{"compound": "Cu5Zn2", "space_group": "C2/c", "method": "DFT-r2SCAN", "average Bader volume per Cu atom [Å3]": 12.0, "average Bader volume per Zn atom [Å3]": 11.9}
{"compound": "SrPtZn6", "space_group": "P4/mmm", "method": "DFT-r2SCAN", "smallest zinc–zinc separation d_min [Å]": 2.52, "nearest-neighbour Pt–Zn distance [Å]": 2.56, "nearest-neighbour Sr–Zn distance [Å]": 3.33}
{"compound": "trigonal Sr2Bi2Se5", "space_group": "P-3m1", "method": "r2SCAN+rVV10", "bulk modulus under hydrostatic loading [GPa]": 36.4}
{"compound": "monoclinic C7H9N", "space_group": "C2/c", "method": "r2SCAN+rVV10", "effective mass of conduction electrons along a direction inclined 15° to the reciprocal lattice vector a* [m_0]": 1.2, "electron effective mass along the b axis [m_0]": 1.5, "conduction-band effective mass at 15° from the c axis [m_0]": 3.8}
{"compound": "orthorhombic Ti3WMo2B4", "space_group": "Amm2", "method": "DFT-r2SCAN", "Re(ε) at 633 nm": 7.5, "ε″(633 nm)": 27}
{"compound": "tetragonal La5AgTe8", "space_group": "I-4", "method": "r2SCAN+rVV10", "me* [m_0]": 0.68}
{"compound": "trigonal CaEuAu2Sb2", "space_group": "P3m1", "method": "r2SCAN+rVV10", "calculated bandgap energy [eV]": 0.00}
{"compound": "monoclinic Tl2Te3", "space_group": "Cc", "method": "r2SCAN+rVV10", "VB1–VB2 splitting [eV]": 0.20}
{"compound": "tetragonal Ti4CoNi", "space_group": "P4/mcc", "method": "DFT-r2SCAN", "electric field gradient (EFG) Vzz at titanium nuclei [×10²¹ V/m²]": 3.84, "quadrupole asymmetry parameter for titanium": 0.76, "size of the Ti NMR quadrupolar coupling CQ [MHz]": 23.0, "Ti NQR frequency ν_NQR (highest line) [MHz]": 4.62, "electric field gradient (EFG) Vzz at cobalt nuclei [×10²¹ V/m²]": -4.30, "quadrupole asymmetry parameter for cobalt": 0.00}
{"compound": "tetragonal C3H2O4", "space_group": "P4_12_12", "method": "DFT-HSE06", "calculated minimum direct band gap [eV]": 5.43, "calculated band gap including spin-orbit coupling [eV]": 5.43}
{"compound": "tetragonal Ni2PdGa2", "space_group": "P4/mbm", "method": "DFT-r2SCAN", "bulk modulus B0 [GPa]": 168}
{"compound": "AgBiF5", "space_group": "C2/c", "method": "DFT-r2SCAN", "mass per unit volume [g cm⁻³]": 5.41}